Computed values

Within transition-state theory on r2SCAN+rVV10 (no better than guessing on published processes), the initial uptake of bis(ethylbenzene)molybdenum after the inhibitor 3-hexyne (100 Pa; a layer with a one-molecule gap in each cell wherever it stays) on bare W(110) against amorphous Si3N4 having 4.3 NH2 and 4.3 NH sites per nm² (precursor pressure of 10 Pa) (remark: this method missed its lab check on sticking probabilities; first steps on ideal surfaces, not a film's selectivity; one patch of a glass that a learned potential made; the slab has a lower form; this approach missed its lab check on selectivity; uptake on Si3N4 is rough; uptake on W(110) is rough) is found to have a log10 uptake rate on W(110) minus log10 uptake rate on Si3N4 at 150 °C of 17.3, a log10 uptake rate on W(110) minus log10 uptake rate on Si3N4 at 250 °C of 14.0 and a log10 uptake rate on W(110) minus log10 uptake rate on Si3N4 at 350 °C of 11.8.